Calculated properties

When Si_Sb in La2Ni4SbAs3 (No. 115) (1 out of 4) is calculated with HSE (remark: doubtful: it includes the strain energy of another functional's geometry), the substitution energy is -0.4 eV.
We ran GGA-PBEsol on the (100) surface of MgLaZn2In (I-4m2) (6.6 Å film) and found that its work function is 3.7 eV.
We ran GGA-PBEsol on LaAuPt2 (Cmcm) and found that its volume is 20 Å³/atom.
We ran PBE0 on Br_S (site 1 of 8) in HfZr2SnS8 (No. 156) (1 out of 24) and found that its calculated gap between filled and empty levels is 0.000 eV.
We ran HSE on a (11-20)-oriented surface of CaSnTeO6 (No. 149) (10.6 Å thick layer) and found that its calculated band gap is 3.3 eV.
We ran MACE-MPA-0 (machine-learned potential) on Sc3Cu4Si2 (P-62m) and found that its lowest optical phonon at the zone centre (negative if imaginary) is 115.9 cm⁻¹.
When LiTiTe2 (No. 164) is calculated with BEEF-vdW, the density of states within about 0.2 eV of the Fermi level is 0.473 states/eV per atom, the mean Fermi velocity is 1.566 10⁵ m/s, the spin polarisation near the Fermi level is 81.29 % and the largest spin moment on one atom is 0.872 μB.
We ran SG4 on Rh_Al (6-fold site) in theta-Al2O3 (No. 12) (1 out of 24) and found that its calculated widest gap near the Fermi level is 2.446 eV and its calculated gap between filled and empty levels is 2.446 eV. In experiments on undoped Al2O3 (θ, C2/m), the band gap is 7.4 eV.
When Ta_Nb in ZrNbTe4 (No. 164) (1 out of 4) is calculated with PET-OMat-S (machine-learned potential) (remark: doubtful: it includes the strain energy of another functional's geometry), the substitution energy is 0.3 eV.
When Sb substituting for P (site 2 of 2) in HgP2 (Cm) (1 in 24) is calculated with r2SCAN+D3(BJ), the calculated widest gap near the Fermi level is 0.658 eV and the calculated gap between filled and empty levels is 0.658 eV.
We ran GGA-PBEsol on a neutral In-on-Mg antisite (site 1 of 4) in Sr2Mg5In3 (P-4m2) (30-atom cell, from the pure elements) and found that its defect formation energy is -0.7 eV.
When a (111) film of Cu2P (about 12 Å thick, with Au for the outermost Cu) is calculated with r²SCAN, the work function is 4.6 eV.
We ran HISS on the (100) surface of Rb2AgVSe4 (Fddd) (5.9 Å film) and found that its electron affinity is 3.1 eV.
When MgRh3In2 (No. 65) is calculated with GGA-PBEsol, the density of states within about 0.4 eV of the Fermi level is 0.277 states/eV per atom.
We ran r2SCAN+SOC on a (100)-oriented surface of Hf2ZrN (No. 65) (7.2 Å thick layer) and found that its surface energy is 1.9 J/m2.
When PdCuSn (No. 139) is calculated with r²SCAN, the lattice constant a is 3.855 Å, the lattice constant c is 13.42 Å, the density is 9.616 g/cm³, the mean distance to the nearest neighbour is 2.655 Å and the shortest distance between two atoms is 2.612 Å.
When a neutral Ti vacancy (site 2 of 2) in NaLaTi2O6 (R3) (40-atom cell, from the pure elements) is calculated with rSCAN (remark: doubtful: it includes the strain energy of another functional's geometry), the defect formation energy is 16.1 eV.
We ran r²SCAN on a (110)-oriented surface of AgCu2 (No. 139) (3.8 Å thick layer) and found that its surface energy is 1.3 J/m2.
We ran DSH on neutral V_S in La3SO3 (No. 148) (28-atom simulation cell) and found that its calculated widest gap near the Fermi level is 2.808 eV and its calculated gap between filled and empty levels is 0.946 eV.
When Ta2Pd4Au3 (No. 12) is calculated with r²SCAN, the density of states within about 0.2 eV of the Fermi level is 0.303 states/eV per atom.
When neutral V_Ge (site 5 of 6) in Sn4Ge3 (No. 1) (28-atom simulation cell) is calculated with BEEF-vdW, the density of states within about 0.4 eV of the Fermi level is 0.281 states/eV per atom.
When BaGeAs (No. 187) is calculated with optB88-vdW, the density of states within about 0.2 eV of the Fermi level is 0.423 states/eV per atom and the mean Fermi velocity is 6.767 10⁵ m/s.
We ran HSE on Sr3CaAu2P2 (Cm) and found that its shear modulus (Hill average) is 15.37 GPa, its Young's modulus (Hill average) is 39.58 GPa, its energy of mixing from Sr2AuP and Ca2AuP in the R3m structure is 5.811 meV/atom, its Poisson's ratio (Hill average) is 0.288, its longitudinal speed of sound in a polycrystal is 3.197 km/s and its transverse speed of sound in a polycrystal is 1.745 km/s.
When BaVF6 (No. 166) is calculated with HSE, the net moment is 0.1 μB/atom.